Calculations on Nb3Rh (Fm-3m) with PBEsol yield a ΔEf of -0.22 eV per atom.

Calculations on Cu2GeSSe2 (Imm2) with r2SCAN (remark: without LO-TO splitting) yield a top zone-centre optical mode of 291 cm^-1.

Calculations on ScInN2 (P3m1) (uniaxial strain ∥ [1-100]: -3%) with r2SCAN yield a cell volume per atom of 14.9 Å^3/atom.

Calculations on Bi2Sb2STe5 (R3m) with HSE06 (remark: doubtful: it includes the strain energy of another functional's geometry) yield a ΔEf of -0.18 eV per atom.

Calculations on BeMgSe2 (I-42d) with PBEsol yield a θD from the mean sound velocity of 322.1 K.

Calculations on Ti2W2C3 (Imm2) with r2SCAN yield an a-axis length of 4.273 angstrom, a cell parameter along the b axis of 4.311 angstrom, a lattice parameter c of 8.614 angstrom, a calculated density of 10.45 g/cm3 and a mean distance to the closest neighbouring atom of 2.095 angstrom.

Calculations on Al2In2AsSb3 (C2) with r2SCAN yield a me* of 0.07 m0.

Calculations on RbLiMgS2 (I-4m2) with CAM-B3LYP yield a computed direct gap Eg,dir of 7.392 eV.

Calculations on AsSCl (P3m1) with HSE06+D3(BJ) yield a computed direct gap Eg,dir of 2.119 eV, a hole effective mass (harmonic mean over directions) of 0.909 m0, a Hill shear modulus of 18.30 GPa, a Young's modulus (Voigt–Reuss–Hill average) of 46.55 GPa, an elastic stiffness constant C11 of 97.63 GPa and an elastic stiffness constant C12 of 38.10 GPa.

With r2SCAN, we obtain for Sc3GaN4 (Cmmm) (biaxially strained by -0.5% in the (010) plane) a total energy per atom referenced to zero strain of 0.743 meV atom⁻¹ and a mean biaxial stress (tension positive) of -1.992 GPa.

With HSE06, we obtain for SrCu2P (I-4m2) (remark: doubtful: it includes the strain energy of another functional's geometry) a ΔEf of -0.46 eV per atom.

Calculations on NbAl3 (P4/mmm) with AM05 yield a near-Fermi-level density of states (DOS, window half-width ≈ 0.2 eV) of 0.438 states/eV per atom and an average Fermi velocity of 5.821 10⁵ m/s.